DFT results

Within r²SCAN+rVV10, KNaPtSiTe$_4$ [I4/mcm, tetragonal] is found to have a volume per atom of 29 Å3/atom.
In$_2$SbP [I$\bar{4}$2d, tetragonal] was studied in HSE06+D3, where its volume per atom equals 29 Å3/atom.